Calculated properties

When a Si dangling bond (backed by three O) with Sb in place of the Si near the interface of SiO2 on Si0.75Ge0.25(110) strained to Si (z = 4.3 Å into amorphous SiO$_2$, with z = 0 at interface 2) is calculated with r2SCAN meta-GGA (remark: one site in one model; shallow levels aren't counted), the charge state stable throughout the band gap of Si$_{0.75}$Ge$_{0.25}$ is 0.00 e.